When LaRu₂Si₂(001) surface [No. 139] is calculated with GGA-PBE, the work function is 2.13 eV.

We ran PBE on Au3Pd/Pt/Au(111), 200 °C and found that its εd is -2.90 eV, its minimum exchange energy with the second layer is -0.05 eV, its C-O bond stretching frequency of CO in the on-top position is 2064 cm-1 and its desorption temp. is 472 K.

We ran vdW-DF-cx on ClRhTe [No. 164] and found that its mass per unit volume is 6.49 g/cc and its energy above the convex hull of competing phases is 12 meV/atom.

When the (01-11) surface of Nd2O2Se [P-3m1] is calculated with r²SCAN (remark: 4f levels left out), the ionization potential (IP) is 4.85 eV.